First-principles data

When a neutral W-on-Se antisite defect (next to 2 Mo and 1 V) in WMo₂VSe₈ (tungsten molybdenum vanadium selenide) (space group Pmm2) (24-atom cell, μi = μi(pure element)) is calculated with optB88-vdW, the formation enthalpy is 3.85 eV.
When ordered Hf₀.₅Zr₀.₅O₂ (space group I4₁md) is calculated with DSH, the computed largest eigenvalue gap in the neighborhood of the Fermi level is 6.987 eV and the computed HOMO-LUMO gap is 6.987 eV.